NiSbTe (space group P213) | MS-PBEl (remark: doubtful: it includes the strain energy of another functional's geometry) | formation enthalpy -0.2 eV atom⁻¹
Ti4In3, (0001)-oriented film, thickness ≈ 12 Å, indexed as {0001} in the underlying hexagonal cell | optB88-vdW | D(E) averaged from about 0.2 eV below to about 0.2 eV above E_F 1.300 states/eV per atom
Zr2Ni2Au (space group P4/mbm) | vdW-DF-cx (remark: doubtful: it includes the strain energy of another functional's geometry) | formation enthalpy -0.6 eV atom⁻¹
Lu2Cu2SrPbSe6 (space group Amm2) | HSE06 (remark: doubtful: it includes the strain energy of another functional's geometry) | mixing energy relative to LuCuPbSe3 and LuCuSrSe3 in the Cmcm structure -1.312 meV per atom